{"formula": "reaction 1/2 [CoCl2]2(g) + 22/3 SiH2Cl2(g) → CoSi2(s) + 2/3 SiCl4(g) + 14/3 SiHCl3(g) + 5 H2(g)", "xc": "ωB97M-V with measured sublimation enthalpies and rev-vdW-DF2's formation energy of the solid", "remark": "this method missed its lab check", "ΔH_298K for the reaction [eV]": -3.78}
{"formula": "α-cristobalite SiO2(101) surface with 4.9 F atoms per nm²", "case": "Cl atom (bonded to Ta; Cl-Ta 2.32 Å; one of 4 alike) of intact adsorbed TaCl5, adsorbed at a surface density of 0.61 × 10¹⁴ per cm²", "xc": "r²SCAN ΔSCF on r²SCAN+rVV10 geometries", "remark": "its lab check passed, but had no case like this", "binding energy E_b of the chlorine 2p3/2 level with respect to the vacuum level of the surface without adsorbates (calibrated to one measured line) [eV]": 205.07}
{"formula": "reaction Ti(CH3)Cl3* → TiCl3* + CH3* on Al-terminated γ-TiAl(110) precovered with 3.7 CH3CH(CH2)CH3 per nm²", "case": "cell cross-section 1.37 nm^2", "xc": "RPBE//rev-vdW-DF2", "remark": "the layer rearranges into a higher form than its reference, and a lower one may exist; the saddle has no imaginary mode on a rigid slab; may include a further rebuilding of the surface; the reactant is unbound in this method, so this means little", "activation barrier relative to the adsorbed reactant [eV]": 0.61}
{"formula": "PbF2(s)", "sg": "Fm-3m", "case": "etch reaction PbF2(s) + TMEDA(g) → PbF2(TMEDA)(g) (TMEDA = tetramethylethylenediamine)", "xc": "ωB97M-V//r²SCAN+rVV10", "remark": "only r2SCAN+rVV10 has a lab check's verdict", "overall energy of reaction per atom etched [eV]": 1.11}
{"formula": "ditantalum silicide", "sg": "I4/mcm", "case": "freestanding 0.72-nm-thick (100)-oriented thin film, 7 atomic layers, Si-terminated on both sides, T = 300 K, transport along [001]", "xc": "PBEsol + non-self-consistent spin-orbit coupling on rescaled r²SCAN geometries", "remark": "not checked against measurements", "G_ball/W (ΔE_F = -0.2 eV) [G₀/nm]": 5.73, "G_ball/W (ΔE_F = -0.1 eV) [G₀/nm]": 7.12, "G_ball/W (ΔE_F = +0.1 eV) [G₀/nm]": 5.34, "G_ball/W (ΔE_F = +0.2 eV) [G₀/nm]": 4.40}
{"formula": "gaseous TiMeF2", "case": "name: difluoro(methyl)titanium", "xc": "binary-encounter-Bethe (BEB) theory on Hartree-Fock orbitals with an ωB97M-V threshold", "remark": "not checked against measurements", "k_iz (Maxwellian, T_e = 2 eV) [m³/s]": 1.3e-16}
{"formula": "oxidation of the Si-Ge bond in the SiGe cluster model Si(GeH3)(OH)F-GeH3 by aqueous peracetic acid", "case": "extra explicit H2O: 3, etchant: 1 mol/L, path: alternative to lowest found, mechanism: multistep oxidation", "xc": "ωB97M-V/SMD//B3LYP-D4", "remark": "this method missed its lab check; ωB97M-V's barriers for Ge and SiGe are far above those from measured etch rates", "ΔG‡(25 °C, largest rise from reactants or any earlier minimum) [kJ mol⁻¹]": 71.4}
{"formula": "pristine β-Si3N4(0001)", "case": "N atom (bonded to 3 F, and to Si of the surface) of intact adsorbed NF3, adsorbed at a surface density of 0.67 × 10¹⁴ per cm²", "xc": "r²SCAN+rVV10", "remark": "the surface is metastable, as it has a lower form; at best metastable, as a reacted form is lower", "shortest N–F bond length [Å]": 1.34, "N-F bond length (max) [Å]": 1.37, "N(adsorbate)-Si(surface) bond distance [Å]": 2.16, "height z (z = 0 at the top heavy atom of the adsorbate-free surface) [Å]": 1.5}
{"formula": "reaction SiF3* → SiF2* + F* on Si-terminated ZrSi2(021) (axes c < a < b)", "xc": "harmonic transition-state theory on rev-vdW-DF2", "remark": "this method missed its lab check on barriers; the barrier may be too low, as DFT didn't follow the whole path", "log₁₀ of the forward rate constant k_f (s⁻¹) at 200 °C": 2.1, "log₁₀ of the forward rate constant k_f (s⁻¹) at 300 °C": 4.1, "log₁₀ of the forward rate constant k_f (s⁻¹) at 400 °C": 5.4, "log10 of the reverse rate constant in s⁻¹ at 300 °C, per site at unit coverages": 4.3}
{"formula": "amorphous In-Zn oxide (In:Zn = 1:1)", "case": "O atom (bonded to 2 In and 2 Zn; 3.85 Å from the defect) at interstitial H (charge +1; as a hydroxyl; nearest metals Zn at 2.5 Å, In at 2.6 Å, In at 2.6 Å, In at 2.7 Å and In at 3.1 Å)", "xc": "LAK on r²SCAN geometries", "remark": "such values missed their lab check; a learned potential made the glass; includes a lasting rearrangement of the glass", "¹⁷O quadrupolar coupling constant C_Q [MHz]": 2.10}
{"formula": "Fe_6 on TiN(111):NH, with NH in all sites of the next N layer", "xc": "r²SCAN+rVV10", "remark": "an idealized termination; this method missed its lab check; reactions weren't searched for, so a lower one may exist", "ΔE (surface-bond-breaking vs lowest-energy intact configuration) [eV]": -2.17}
{"formula": "In-Ga-Zn oxide (amorphous, 3:2:1 metal atomic ratio)", "case": "36 In atoms, defect-free quenched configuration #3", "xc": "r²SCAN with semicore states", "remark": "such values missed their lab check, which had only other elements; a learned potential made the glass", "mean absolute ¹¹⁵In quadrupolar coupling constant C_Q over all sites [MHz]": 208, "average absolute nuclear quadrupole coupling constant (C_Q) of ¹¹⁵In for the 13 sites with 5-fold oxygen coordination [MHz]": 222, "average absolute nuclear quadrupole coupling constant (C_Q) of ¹¹⁵In for the 23 sites with 6-fold oxygen coordination [MHz]": 201}
{"formula": "acid hydrolysis of the Si–O bond in the SiO2 cluster model Si(OSiH3)2(OH)-OH by aqueous H3O⁺", "case": "with 3 extra explicit water molecules and 1 M etchant, via an associative route", "xc": "PBE0-D3(BJ)/SMD//B3LYP-D4", "remark": "this method missed its lab check; the change with temperature is unreliable; probably too high, as the hydronium must stay beside the bond", "log10 of the per-bond transition state theory rate in s⁻¹ at 80 °C in 1 M etchant": 0.3, "log10 of the per-bond transition state theory rate in s⁻¹ at 160 °C in 1 M etchant": 0.9}
{"formula": "unsaturated bond on a Ga atom bonded to three N atoms, close to the interface of SiO2 on the polar faces of Al0.25Ga0.75N", "case": "0.6 Å into the Al0.25Ga0.75N from interface 1, the metal face, (0001), of Al0.25Ga0.75N against SiO2, total charge 0, reaction: Ga• + H2O → Ga-OH + H", "xc": "r²SCAN", "remark": "one path at one site in one model; the released atom ends up bonded, not free; more than one step, with one saddle converged; not checked against measurements", "transition-state energy relative to the isolated neutral dangling bond and gas-phase H2O [eV]": -0.63}
{"formula": "amorphous In-Ga-Zn oxide (In:Ga:Zn = 2:1:3)", "case": "Zn atom (bonded to 4 O; 2.78 Å from the defect) at interstitial H (charge -1; as a hydroxyl; nearest metals Zn at 2.2 Å, In at 2.4 Å, In at 2.6 Å, Zn at 2.7 Å and Zn at 2.8 Å)", "xc": "LAK on r²SCAN geometries", "remark": "such values missed their lab check; a learned potential made the glass; it may ionize in a larger cell; metals trap two of the electrons, and in HSE06 such forms are almost never as stable as charge +1", "⁶⁷Zn quadrupole coupling constant (C_Q) [MHz]": 27.1}
{"formula": "purple plague", "sg": "Fm-3m", "case": "vacancy-assisted lanthanum migration, substitutional on the Al site, paired with an Al vacancy, chemical potentials limited by the elemental phases or spontaneous vacancy formation, competing compounds neglected", "xc": "optB86b-vdW on r²SCAN geometries", "remark": "the same calculation in r2SCAN missed its lab check; an upper bound; diffusion in real samples may be far faster", "diffusion activation energy at the equilibrium vacancy concentration under Au-rich conditions [eV]": 0.55, "diffusion activation energy at the equilibrium vacancy concentration under Al-rich conditions [eV]": 1.21}
{"formula": "decomposition of chemisorbed or physisorbed CH3CH to surface-bound CH3C and H on Si/Ti-terminated Ti5Si3(0001)", "xc": "harmonic transition-state theory on rev-vdW-DF2", "remark": "this method missed its lab check on barriers; the program warned about an electronic state", "log₁₀ of the forward rate constant k_f (s⁻¹) at 200 °C": 8.9, "log₁₀ of the forward rate constant k_f (s⁻¹) at 300 °C": 9.6, "log₁₀ of the forward rate constant k_f (s⁻¹) at 400 °C": 10.1, "log10 of the reverse rate constant in s⁻¹ at 300 °C, per site at unit coverages": -0.1}
{"formula": "Re", "sg": "P63/mmc", "case": "F trapped at a vacancy", "xc": "PBEsol on rescaled r²SCAN geometries", "remark": "not checked against measurements", "log₁₀ c_v for 50% F trapping at 100 °C (c_v in vacancies per host atom)": -51.5, "log₁₀ c_v for 50% F trapping at 400 °C (c_v in vacancies per host atom)": -28.8, "log₁₀ c_v for 50% F trapping at 800 °C (c_v in vacancies per host atom)": -18.3}
{"formula": "CO2 adsorbed on the Rh(100) surface", "xc": "detailed balance with unit sticking on optB88-vdW//rev-vdW-DF2", "remark": "the same calculation in rev-vdW-DF2 missed its lab check on binding energies", "log10(k_des/s⁻¹) at 200 °C": 12.2, "log10(k_des/s⁻¹) at 300 °C": 12.9, "log10(k_des/s⁻¹) at 400 °C": 13.3}
{"formula": "m-hafnium oxide", "case": "defect pair of an aluminum substitutional on hafnium and an aluminum substitutional on hafnium, charge -1, spin 1/2, about C1 symmetry, nucleus: Hf with 7 O at 2.02 to 2.32 Å, 2.18 Å from the atom with the most spin", "xc": "HSE", "remark": "this charge is never the stable one; the isotropic part lacks core polarization", "smallest-magnitude principal value of the ¹⁷⁷Hf hyperfine tensor [MHz]": 1.14, "¹⁷⁷Hf HFC principal value A_ii (second largest in magnitude) [MHz]": -2.70, "largest-magnitude principal value of the ¹⁷⁷Hf hyperfine tensor [MHz]": -3.30}
{"formula": "Br_S-doped wurtzite CdS (P63mc, 2.78% of S sites, 5.5×10²⁰ cm⁻³)", "case": "periodic impurity array (q = 0), undoped r2SCAN+rVV10 latt. params., w/o SOC", "xc": "HSE06 on r²SCAN geometries", "remark": "not checked against measurements", "ε_F − ε_c [eV]": 0.962}
{"formula": "Ti2CN", "sg": "I4_1/amd", "case": "V_N–F complex, F at a site neighboring 6 Ti", "xc": "PBEsol on rescaled r²SCAN geometries", "remark": "not checked against measurements; the lowest interstitial has a host atom off its site, which may take a high barrier to reach; in the undisturbed crystal it would dissolve less, bind to vacancies much more strongly and perhaps move faster", "ZPE-uncorrected E_bind(F_i–vacancy) with attraction taken as positive [eV]": 4.48, "vacancy trap binding energy for the fluorine interstitial (attraction positive, r2SCAN ZPVE included) [eV]": 4.48}
{"formula": "amorphous-phase SnO2", "case": "reaction Sn-O + H2O → Sn-OH + H-O of one molecule with one Sn-O bond, product of attack at the Sn of one SnO7 unit, on a typical 2.22 Å bond whose leaving O was shared by 3 Sn at 113° and 139° to it", "xc": "r²SCAN+rVV10", "remark": "a learned potential made the glass; other bonds change too; the attacked bond doesn't fully break", "separation between the Sn under attack and the departing O [Å]": 2.24, "interatomic distance from the attacked Sn center to the O of the reacting molecule [Å]": 2.35, "d(O_molecule–H_transferred) [Å]": 3.34, "distance d(O–H) between the leaving and transferred atoms [Å]": 0.98}
{"formula": "a-GaZnO (Ga:Zn = 1:1)", "case": "hydroxyl's O at interstitial H (charge +1)", "xc": "r²SCAN with half a core hole", "remark": "such values missed their lab check; a learned potential made the glass; some sites include a lasting rearrangement of the glass", "average O K-edge NEXAFS onset energy (9 sites each bonded to 1 Ga and 2 Zn, 0.25 Mb cross-section criterion, 1 eV broadening, aligned using the experimental ZnO peak) [eV]": 533.98, "⟨E_onset⟩ of the O K edge (mean of 5 sites coordinated to 3 Zn, σ_abs = 0.25 Mb, broadening 1 eV, aligned to exp. ZnO peak) [eV]": 534.04, "center of gravity of the O K-edge absorption from 528 to 548 eV (mean of 32 sites, 1 eV broadening, energy scale calibrated to the measured ZnO peak) [eV]": 540.30, "O K-edge absorption centroid (528–548 eV, 1 eV broadening, calibrated to the measured ZnO peak, minimum over 32 sites) [eV]": 539.84, "centre of gravity of the oxygen K-edge X-ray absorption from 528 to 548 eV, with 1 eV broadening and the energy scale set by the measured ZnO peak, largest of 32 site values [eV]": 540.89, "site-to-site variation (1σ) in the O K-edge XAS centroid energy across 32 sites [eV]": 0.27}
{"formula": "Si(100)-(2×1) surface with every surface dimer terminated by one Br per atom", "case": "etch step (*Si)2(*SiBr)SiBr + Cl(g) → (*Si)2SiBrCl + *SiBr• (Cl• breaking the Si-Si dimer bond), 1.18 nm^2 surface supercell", "xc": "transition-state theory on rev-vdW-DF2//r²SCAN+rVV10", "remark": "r2SCAN+rVV10 missed its lab check on barriers; a barrierless path may exist; semilocal DFT tends to lower or remove radicals' barriers", "base-10 logarithm of the forward rate constant in s⁻¹ at 25 °C, with the adsorbed state as the initial state": 7.5, "base-10 logarithm of the forward rate constant in s⁻¹ at 250 °C, with the adsorbed state as the initial state": 9.6, "base-10 logarithm of the forward rate constant in s⁻¹ at 600 °C, with the adsorbed state as the initial state": 10.7}
{"formula": "tetragonal (P42/nmc) HfO2 with Sc on 3.12% of the cation sites and P on 3.12% of the cation sites", "case": "stress-free, one quasi-random Hf30ScPO64 cell", "xc": "LDA", "remark": "the same calculation in r2SCAN+rVV10 missed its lab check", "ΔE vs. Pca2_1 [meV per formula unit]": -12.6}
{"formula": "otherwise adsorbate-free Si(001)(2×1) whose topmost atomic layer is Ge", "case": "reaction SnH2* → SnH* + H* (decomposition of an adsorbed fragment; the group's H moves to a surface Ge atom that is two bonds from its site) bridging the two atoms of one dimer (Ge and Ge), slab area 2.36 nm² per cell", "xc": "r²SCAN+rVV10", "final length of the H-Ge bond formed in the reaction [Å]": 1.54}
{"formula": "tungsten disulfide", "case": "W primary knock-on atom (PKA), 2H, bonded to 6 S, 150-atom periodic cell, 0 K, lattice optimised with r2SCAN+rVV10, four-index PKA direction [-1 0.5 0.5 0.29], 24° from the closest bond, path 1.0 Å from the S atom lying 2.2 Å ahead", "xc": "r²SCAN molecular dynamics", "highest kinetic energy reached by any atom except the primary knock-on atom after a recoil of 6.91 eV [eV]": 1.4, "highest kinetic energy reached by any atom except the primary knock-on atom after a recoil of 11.9 eV [eV]": 2.6, "highest kinetic energy reached by any atom except the primary knock-on atom after a recoil of 14.3 eV [eV]": 3.2, "highest kinetic energy reached by any atom except the primary knock-on atom after a recoil of 17.2 eV [eV]": 3.9, "highest kinetic energy reached by any atom except the primary knock-on atom after a recoil of 18.8 eV [eV]": 4.3, "highest kinetic energy reached by any atom except the primary knock-on atom after a recoil of 20.6 eV [eV]": 4.8}
{"formula": "diffusion of the interstitial H in bulk IrAl", "xc": "GGA-PBEsol", "remark": "the same calculation in r2SCAN missed its lab check", "migration energy barrier [eV]": 0.56}
{"formula": "reaction HfH(cyclo[CCHCHCHCH])CpCl* → HfH(cyclo[CCHCHCHCH])(Cp)* + Cl* on Hf/N-terminated HfN(100)", "xc": "rev-vdW-DF2", "Hf-Cl separation at the saddle point for the dissociating bond [Å]": 3.35, "imaginary frequency of the transition state (magnitude, rigid slab) [cm⁻¹]": 47, "net adsorbate charge at the transition state from Bader analysis [e]": -1.42, "ZPVE correction to the forward barrier height [eV]": -0.02}
{"formula": "P at the In site near the interface of pseudomorphic In0.5Ga0.5As on an InP(001) substrate", "case": "distance from interface 1 into InP = 6.8 Å, 4 bonds to P", "xc": "TASK", "remark": "one site in one model; the same calculation in HSE06 missed its lab check", "Fermi level position above the In0.5Ga0.5As VBM where the stable charge state changes between +2 and +1 [eV]": 0.42, "Fermi level position above the In0.5Ga0.5As VBM where the stable charge state changes between +1 and 0 [eV]": 0.55}
{"formula": "amorphous In-Ga-Zn oxide (In:Ga:Zn = 1:1:2)", "case": "O atom (bonded to 1 Ga and 2 Zn; 2.93 Å from the defect) at an O vacancy (charge 0; the missing O was bonded to 2 In, 1 Ga and 1 Zn; nearest metals Ga at 1.6 Å, In at 1.9 Å, Zn at 2.3 Å, In at 2.7 Å and Ga at 3.0 Å)", "xc": "HSE06 on r²SCAN geometries", "remark": "such values missed their lab check; a learned potential made the glass; includes a lasting rearrangement of the glass", "¹⁷O quadrupolar coupling constant C_Q [MHz]": 4.93}